Computed values

| formula | symmetry | system | theory | remark | result |
|---|---|---|---|---|---|
| Ti3Ta2Al2C3 | R3m | Sn substituting for Al (next to 6 Al, 3 Ta and 3 Ti), 1 in 8 | hybrid DFT (HSE06) | - | substitutional energy 0.3 eV |
| trigonal ordered CdS0.5Se0.5 | P3m1 | - | HSE06@PBE | - | computed band-gap energy 1.5 eV |
| (010) monoclinic Zn3SSe2 surface | Cc | 11.8 Å film | DFT (r2SCAN) | - | computed lowest direct band-gap energy E_dir 2.410 eV |
| InAlSe2 | P-1 | - | DFT (r2SCAN) | - | directional harmonic mean hole mass ⟨1/mh*⟩⁻¹ 0.380 mₑ |
| orthorhombic Sr2HfTe4 | Pbam | - | HSE12s | - | computed band-gap energy 1.0 eV |
| imiterite (Ag2HgS2) | P2_1/c | (100)-oriented surface, 11.6 Å film | HSEsol | - | computed band-gap energy 1.7 eV |
| Y3Sc2 | R-3m | neutral Y vacancy (next to 3 Sc and 9 Y), 35-atom cell, Y-rich | DFT-LDA | doubtful: it includes the strain energy of another functional's geometry | energy of formation 2.0 eV |
| (11-20) rhombohedral NaCrSe2 surface | R3m | 9.3 Å film | PBEsol+DMFT | - | largest long-lived d-shell local moment in the paramagnetic state 3.280 μB; largest instantaneous d-shell magnetic moment 3.491 μB |
| (11-20) hexagonal TiZnGa surface | P-6m2 | 12.5 Å film | DFT (PBEsol) | - | surface energy σ 1.6 J m⁻² |
| Sc6RhAs2 | P-62m | - | SevenNet-0 (machine-learned potential) | - | lowest optical phonon frequency at Γ (imaginary shown as negative) 72.37 cm^-1 |
| triclinic ordered PtSe1.8Te0.2 | P1 | Fe dopant on a Pt site (site 5 of 5), 1 in 10 | r2SCAN+rVV10 | - | N(E) within ~0.4 eV of EF 0.217 states/eV per atom; spin polarization around the Fermi energy -17.42 %; net magnetic moment of the simulation cell (spin only) 1.145 μB; maximum local spin moment 1.463 μB |
| (0001) hexagonal Hf3ZrIn3 surface | P6_3/m | 12.5 Å film | MACE-MPA-0 (machine-learned potential) | - | surface energy σ 1.1 J m⁻² |
| SrMg4 | I4/m | (001) surface, 10.6 Å film | HISS | - | work function φ 3.3 eV |
| orthorhombic ordered Cd0.75Hg0.25Se0.5Te0.5 | Cmm2 | - | HSEsol | - | computed largest Eg near the Fermi energy 0.864 eV; computed electronic gap between occupied and empty levels 0.864 eV |
| orthorhombic ordered Zn0.75Cd0.25S0.25Se0.25Te0.5 | Amm2 | - | SevenNet-l3i5 (machine-learned potential) | - | transverse sound velocity vt of the polycrystalline aggregate 1.888 km/s; elastic-constant Debye temperature TD 209.9 K |
| monoclinic MgIrO4 | P2_1/c | neutral O interstitial, 24-atom cell | OFR2 | - | N(E) within ~0.4 eV of EF 0.625 states/eV per atom |